Computed values

crystal, case, method, result
the reactant complex of the gas-phase protolysis Rh(acac)(cod) + (CH3)2NNH2 → Rh(CH3N(CH3)NH)(cod) + Hacac, "singlet; Hacac: acetylacetone (enol), acac: acetylacetonate, cod: 1,5-cyclooctadiene", ωB97X-D3(BJ), "ΔS(298 K, 1 bar) relative to separated reactants -188.0 J/(mol K); net charge of the first reactant fragment from Hirshfeld population analysis -0.10 e"
"product complex (PC) for PtF₆ + CH₃OH → Pt(CH₃O)F₅ + HF (protolysis, gas phase)", triplet state, ωB97X-D3(BJ), "ΔS(298 K, 1 bar) relative to separated reactants -115.3 J/(mol K); net charge of the first reactant fragment from Hirshfeld population analysis -0.43 e; net spin population (α − β) on the first reactant moiety 1.07"
reactant complex of the gas-phase abstraction Cu(P(CH3)3)(acac) + NH2 → Cu(P(CH2)(CH3)2)(acac) + NH3, doublet; acac: acetylacetonate, ωB97X-D3(BJ), "ΔS(298 K, 1 bar) relative to separated reactants -154.6 J/(mol K); r_Cu–N (extra reactant–reactant bond) 1.89 angstrom; MBO(Cu–N) for the additional bond between reactants 1 and 2 0.88; net charge of the first reactant fragment from Hirshfeld population analysis 0.35 e; net spin population (α − β) on the first reactant moiety 0.78"
intermediate of the gas-phase oxidative addition Rh(hfac)(CO) + HCl → RhH(hfac)Cl(CO), "singlet, with both the old and the new bonds; hfac: hexafluoroacetylacetonate", ωB97X-D3(BJ), "ΔS(298 K, 1 bar) relative to separated reactants -138.4 J/(mol K); net charge of the first reactant fragment from Hirshfeld population analysis -0.05 e"
an intermediate of the gas-phase silylation Pt(CH3)2(cod) + SiH2Cl2 → Pt(SiHCl2)(CH3)(cod) + CH4, "singlet, whose only reacting bonds are the old Pt-C and the new Pt-Si; cod: 1,5-cyclooctadiene", ωB97X-D3(BJ), "ΔS(298 K, 1 bar) relative to separated reactants -183.9 J/(mol K); r_Pt–H (extra reactant–reactant bond) 1.61 angstrom; MBO(Pt–H) for the additional bond between reactants 1 and 2 0.73; net charge of the first reactant fragment from Hirshfeld population analysis 0.23 e"
the reactant complex of the gas-phase abstraction V(N(CH3)2)4 + H → V(CH3NCH2)(N(CH3)2)3 + H2, triplet, ωB97X-D3(BJ), "ΔS(298 K, 1 bar) relative to separated reactants -60.2 J/(mol K); net charge of the first reactant fragment from Hirshfeld population analysis -0.03 e; net spin population (α − β) on the first reactant moiety 1.04"
pre-reactive complex for gas-phase ligand exchange between MoO₂(C₂H₅)Br and Zn(C₂H₅)₂ to form MoO₂(C₂H₅)₂ and Zn(C₂H₅)Br, spin multiplicity 1, ωB97X-D3(BJ), "ΔS(298 K, 1 bar) relative to separated reactants -189.9 J/(mol K); net charge of the first reactant fragment from Hirshfeld population analysis 0.11 e"
the product complex of the gas-phase ligand exchange W(CH3)3Cl3 + Al(CH3)3 → W(CH3)4Cl2 + Al(CH3)2Cl, singlet, ωB97X-D3(BJ), "ΔS(298 K, 1 bar) relative to separated reactants -208.8 J/(mol K); r_Cl–Al (extra reactant–reactant bond) 2.27 angstrom; MBO(Cl–Al) for the additional bond between reactants 1 and 2 0.66; net charge of the first reactant fragment from Hirshfeld population analysis 0.09 e"
reactant complex of the gas-phase abstraction Ru(C2H5)Cp(CO)2 + F → Ru(C2H4)Cp(CO)2 + HF, S = 1/2, ωB97X-D3(BJ), "ΔS(298 K, 1 bar) relative to separated reactants -114.2 J/(mol K); r_Ru–F (extra reactant–reactant bond) 2.07 angstrom; MBO(Ru–F) for the additional bond between reactants 1 and 2 0.60; net charge of the first reactant fragment from Hirshfeld population analysis 0.38 e; net spin population (α − β) on the first reactant moiety 0.91"
intermediate minimum on the potential energy surface for the gas-phase ligand exchange WHF₅ + BH₃ → WH₂F₄ + BH₂F, "spin multiplicity 1, containing both the breaking and the forming bonds", ωB97X-D3(BJ), "ΔS(298 K, 1 bar) relative to separated reactants -163.1 J/(mol K); r_W–B (extra reactant–reactant bond) 2.53 angstrom; MBO(W–B) for the additional bond between reactants 1 and 2 0.25; net charge of the first reactant fragment from Hirshfeld population analysis 0.05 e"
pre-reaction complex of the gas-phase protolysis AlF₃ + HBr → AlBrF₂ + HF, spin multiplicity 1, ωB97X-D3(BJ), "ΔS(298 K, 1 bar) relative to separated reactants -108.6 J/(mol K); net charge of the first reactant fragment from Hirshfeld population analysis -0.32 e"
reactant complex of the gas-phase addition MoO2(acac)2 + BCl3 → MoO(BCl2O)(acac)2Cl, singlet; acac: acetylacetonate, ωB97X-D3(BJ) (ωB97X-V for some structures), "ΔS(298 K, 1 bar) relative to separated reactants -187.6 J/(mol K)"